Simulation summary

At the r2SCAN level, Sn₄RuNi [I4/mcm, No. 140] shows a plasma frequency of 3.93 eV, a rms Fermi velocity of 5.15 ×10⁵ m/s, a resistivity times mean free path of 18.2 ×10⁻¹⁶ Ω m², a lowest plasma frequency of 3.37 eV, a highest plasma frequency of 4.18 eV and a resistivity times mean free path along best axis of 16.7 ×10⁻¹⁶ Ω m².